DFT results

- RuCo3Si8 in Fmmm, #69, neutral Ru antisite on the Si site, 24-atom cell: HISS DOS near EF (about ±0.4 eV) 0.282 states/eV per atom
- Cs2InBiI6 in R3, #146: HSE (remark: doubtful) electron effective mass m* 0.19 m₀
- Mg2Al2S2Se3 in P-3m1, #164, sheet, 2 layers: rMGGAC EA 2.70 eV
- Hf5ZrTi2N4 in P1, neutral Hf-on-Ti antisite, 36-atom cell, from the pure elements: PET-OMAD-S (machine-learned potential) formation enthalpy 0.08 eV
- K2PtSe2 in C2/m, #12: r²SCAN (remark: doubtful) harmonic mean of the directional hole effective masses 1.637 m₀
- Fe13Si3 in Pm-3m, #221, neutral Fe monovacancy (site 4 of 4), 32-atom cell: HISS DOS near EF (about ±0.4 eV) 0.246 states/eV per atom, degree of spin polarisation around EF -8.46 %, cell spin magnetic moment 66.41 μB, highest spin magnetic moment among all atomic sites 3.161 μB
- In2Al3Sb5 in I-4m2: AM05 calculated VBM–CBM gap 0.74 eV
- theta-TaN in P-6m2, Rh substituting for Ta, 1 in 18: r2SCAN+rVV10 DOS near EF (about ±0.4 eV) 0.086 states/eV per atom
- CaMgSc2Zn4 in R-3m: SevenNet-0 (machine-learned potential) formation energy -0.27 eV/atom
- (001) La2IrRhB2N2 surface in P-4m2, #115, 7.5 Å film: MGGAC work function φ 1.69 eV
- ordered CuAlS1.5Se0.5 in C2, #5, Mn-on-Cu substitution, 1 in 8: GGA-PBEsol substitution energy 1.22 eV
- SrFe2P4 in I4/mmm, #139, Se-on-P substitution, 1 in 16: r2SCAN+rVV10 DOS near EF (about ±0.4 eV) 0.521 states/eV per atom
- Sc3BiS6 in P2_1/m, #11: r²SCAN calculated VBM–CBM gap 1.85 eV
- (110) Pd5Ag surface in P4/mmm, #123, 11.7 Å film: HSE (remark: doubtful) DOS near EF (about ±0.2 eV) 0.842 states/eV per atom
- Na3CrH6 in R-3, #148, Mn-on-Cr substitution, 1 in 7: r2SCAN+rVV10 cell spin magnetic moment 20 μB, highest spin magnetic moment among all atomic sites 2.278 μB
- Ba6Sn3Al2In in Cm, #8: PET-OMat-S (machine-learned potential) Voigt–Reuss–Hill shear modulus 6.45 GPa, modulus of elasticity (Hill average) 16.90 GPa, highest zone-center phonon frequency of the computed cell 244.6 1/cm, mixing enthalpy with respect to R3m Ba2SnAl and R3m Ba2SnIn 2.332 meV atom⁻¹, Voigt-Reuss-Hill Poisson ratio ν_VRH 0.310, aggregate compressional wave velocity VP 2.369 km/s
- Cs2TeO2F4 in C2/m, (010) surface, 6.3 Å film: HSE12s EA 1.60 eV
- B20 CoSi in P2_13, #198, Ag-on-Si substitution, 1 in 16: AM05 (remark: doubtful) cell spin magnetic moment 0.005 μB, highest spin magnetic moment among all atomic sites 0.002 μB
- TiCuAl6 in Cmmm, #65, neutral Ti monovacancy, 32-atom cell: HISS DOS near EF (about ±0.4 eV) 0.291 states/eV per atom
- TlAgMnSnBr6 in R3, #146: GGA-PBEsol (remark: doubtful) electron effective mass m* 1.71 m₀
- Ni4In2SnBi5 in P-42m, #111: PET-OMat-S (machine-learned potential) average volume per atom 23.1 Å³/atom
- (100) BaAu2P4 surface in Fddd, #70, 4.9 Å film: GGA-PBEsol surface energy σ 0.79 J m-2
- Ba2BiTaO6 in R-3, #148, Zr-on-Bi substitution, 1 in 4: r²SCAN lattice constant a 6.028 Å, unit cell dimension c 14.67 Å, average distance from the dopant site to its 6 nearest neighbors 2.178 Å, relative variation of the volume per atom -2.475 %
- Ga6AlN3P4 in R3m, #160, neutral N antisite on the P site (site 2 of 4), 56-atom cell: r²SCAN calculated E_LUMO − E_HOMO 0.000 eV
- RuIrCu in P4/nmm, #129: GGA-PBEsol formation energy 0.05 eV/atom
- (100) SrMg2InSn surface in I4mm, #107, 7.0 Å film: GGA-PBEsol work function φ 3.59 eV
- ZrCo3Ni3Ge6 in P31m, #157, neutral Ni monovacancy, 39-atom cell: HSE DOS near EF (about ±0.4 eV) 0.325 states/eV per atom
- (111) Nb2Ru6B surface in Fm-3m, #225, 13.6 Å film: r²SCAN avg. NN distance rNN 2.183 Å, vertical distance between the film's topmost and bottommost nuclei 11.34 Å, minimum interatomic distance 2.019 Å
- TiV2MoN4 in P3m1: GGA-PBEsol DOS near EF (about ±0.4 eV) 0.404 states/eV per atom
- Hf3VAl2C2 in P3m1, #156, neutral Al monovacancy (next to 6 Al and 6 Hf), 32-atom cell, from the pure elements: vdW-DF-cx (remark: doubtful: it includes the strain energy of another functional's geometry) formation enthalpy 3.08 eV
- LaFe2AlO6 in Imm2: HSE magnetic moment 1.00 Bohr magnetons per atom
- Mg14NiSn in P-6m2, #187, neutral Mg monovacancy (next to 10 Mg and 2 Ni), 32-atom cell, from the pure elements: HSE (remark: doubtful: it includes the strain energy of another functional's geometry) formation enthalpy 0.42 eV